First-principles data

Crystal; Space group; Functional; Remark; Mixing energy relative to ZnZrN2 and ZnTiN2 in the P3m1 structure [meV per atom]
zinc zirconium titanium nitride (Zn3Zr2TiN6); P31m, No. 157; PBEsol+U; doubtful: it includes the strain energy of another functional's geometry; 9.271